{"formula": "LiC5H3O2N4·2H2O", "sg": "P1", "case": "CB electrons", "xc": "r2SCAN + SOC", "Seebeck coefficient at 600 K (doping 1e+18 per cm³) [μV/K]": -706, "Seebeck coefficient at 600 K (doping 1e+19 per cm³) [μV/K]": -507, "Seebeck coefficient at 600 K (doping 1e+20 per cm³) [μV/K]": -310, "Seebeck coefficient at 600 K (doping 1e+21 per cm³) [μV/K]": -122}
{"formula": "Ba2InO3Br", "sg": "P4/nmm", "case": "CB electrons", "xc": "r2SCAN + SOC", "Seebeck coefficient at 600 K (doping 1e+18 per cm³) [μV/K]": -467, "Seebeck coefficient at 600 K (doping 1e+19 per cm³) [μV/K]": -273, "Seebeck coefficient at 600 K (doping 1e+20 per cm³) [μV/K]": -114}
{"formula": "AgAlSnSe4", "sg": "I-4", "case": "valence-band holes", "xc": "r2SCAN + SOC", "Seebeck coefficient at 600 K (doping 1e+18 per cm³) [μV/K]": 707, "Seebeck coefficient at 600 K (doping 1e+19 per cm³) [μV/K]": 510, "Seebeck coefficient at 600 K (doping 1e+20 per cm³) [μV/K]": 327, "Seebeck coefficient at 600 K (doping 1e+21 per cm³) [μV/K]": 175}
{"formula": "CuSe2Cl", "sg": "P21/c", "case": "electrons", "xc": "r2SCAN + SOC", "remark": "The undoped crystal's own electrons and holes change the coefficient by 10 μV/K or more up to 10¹⁸ per cm³ at 600 K and up to 10¹⁹ at 900 K, and the second set's often at heavier doping and lower temperature too. Those values hang on the gap, and on giving electrons and holes the same relaxation time. r2SCAN usually makes a gap too narrow. HSE06 gives these bands a gap of 1.52 eV", "Seebeck coefficient at 600 K (doping 1e+18 per cm³) [μV/K]": -547, "Seebeck coefficient at 600 K (doping 1e+19 per cm³) [μV/K]": -395, "Seebeck coefficient at 600 K (doping 1e+20 per cm³) [μV/K]": -210, "Seebeck coefficient at 600 K (doping 1e+21 per cm³) [μV/K]": -78}
{"formula": "NaSn(C2O4)F·H2O", "sg": "P-1", "case": "valence-band holes", "xc": "HSE06 + SOC", "Seebeck coefficient at 600 K (doping 1e+18 per cm³) [μV/K]": 690, "Seebeck coefficient at 600 K (doping 1e+19 per cm³) [μV/K]": 492, "Seebeck coefficient at 600 K (doping 1e+20 per cm³) [μV/K]": 294, "Seebeck coefficient at 600 K (doping 1e+21 per cm³) [μV/K]": 105}
{"formula": "CdZn3Se4", "sg": "P-4m2", "case": "holes", "xc": "HSE06 + SOC", "Seebeck coefficient at 600 K (doping 1e+18 per cm³) [μV/K]": 598, "Seebeck coefficient at 600 K (doping 1e+19 per cm³) [μV/K]": 402, "Seebeck coefficient at 600 K (doping 1e+20 per cm³) [μV/K]": 218, "Seebeck coefficient at 600 K (doping 1e+21 per cm³) [μV/K]": 72}
{"formula": "normal spinel Mg2SnO4", "sg": "Fd-3m", "case": "holes", "xc": "HSE06 + SOC", "Seebeck coefficient at 600 K (doping 1e+18 per cm³) [μV/K]": 809, "Seebeck coefficient at 600 K (doping 1e+19 per cm³) [μV/K]": 611, "Seebeck coefficient at 600 K (doping 1e+20 per cm³) [μV/K]": 413, "Seebeck coefficient at 600 K (doping 1e+21 per cm³) [μV/K]": 220}
{"formula": "Hf3Pd4As4", "sg": "Pm", "case": "valence-band holes", "xc": "HSE06 + SOC", "Seebeck coefficient at 600 K (doping 1e+18 per cm³) [μV/K]": -7, "Seebeck coefficient at 600 K (doping 1e+19 per cm³) [μV/K]": -6, "Seebeck coefficient at 600 K (doping 1e+20 per cm³) [μV/K]": 3, "Seebeck coefficient at 600 K (doping 1e+21 per cm³) [μV/K]": 35}
{"formula": "SrSn(PO4)2", "sg": "C2/c", "case": "valence-band holes", "xc": "HSE06 + SOC", "Seebeck coefficient at 600 K (doping 1e+18 per cm³) [μV/K]": 716, "Seebeck coefficient at 600 K (doping 1e+19 per cm³) [μV/K]": 518, "Seebeck coefficient at 600 K (doping 1e+20 per cm³) [μV/K]": 323, "Seebeck coefficient at 600 K (doping 1e+21 per cm³) [μV/K]": 146}
{"formula": "Ca3Si9B36C", "sg": "R3m", "case": "holes", "xc": "HSE06 + SOC", "Seebeck coefficient at 600 K (doping 1e+18 per cm³) [μV/K]": 653, "Seebeck coefficient at 600 K (doping 1e+19 per cm³) [μV/K]": 455, "Seebeck coefficient at 600 K (doping 1e+20 per cm³) [μV/K]": 259, "Seebeck coefficient at 600 K (doping 1e+21 per cm³) [μV/K]": 82}
{"formula": "Cu2MoO4", "sg": "Fd-3m", "case": "CB electrons", "xc": "HSE06 + SOC", "Seebeck coefficient at 600 K (doping 1e+18 per cm³) [μV/K]": -807, "Seebeck coefficient at 600 K (doping 1e+19 per cm³) [μV/K]": -609, "Seebeck coefficient at 600 K (doping 1e+20 per cm³) [μV/K]": -412, "Seebeck coefficient at 600 K (doping 1e+21 per cm³) [μV/K]": -228}
{"formula": "Hg2GeSiP4", "sg": "I-4", "case": "CB electrons", "xc": "HSE06 + SOC", "Seebeck coefficient at 600 K (doping 1e+18 per cm³) [μV/K]": -413, "Seebeck coefficient at 600 K (doping 1e+19 per cm³) [μV/K]": -243, "Seebeck coefficient at 600 K (doping 1e+20 per cm³) [μV/K]": -119}